First-principles data

| Compound | Symmetry | Case | Method | Remark | Result |
|---|---|---|---|---|---|
| intermetallic Li₃CeBi₂ | C2/m | - | HISS | - | highest spin moment of any atom 1.005 μ_B |
| Y₈O₃N₃ | C222 | - | MACE-MPA-0 (machine-learned potential) | - | B0 114 GPa |
| copper cobalt chromium sulfide (CuCoCr₄S₈) | F4̄3m | neutral point defect Cuᵢ, 28-atom cell | rMS-RPBEl | - | electronic density of states near the Fermi level (within about 0.4 eV) 0.263 states/eV per atom; spin polarisation in the vicinity of the Fermi level 58.95 %; total magnetization of the cell 28.99 μ_B; highest spin moment of any atom 3.041 μ_B |
| barium hafnium titanium oxide (Ba₃HfTi₂O₉) | P3̄m1 | point defect Sb_{Ti}, 1 in 6 | hybrid DFT (HSE06) | doubtful: it includes the strain energy of another functional's geometry | substitution energy 6.7 eV |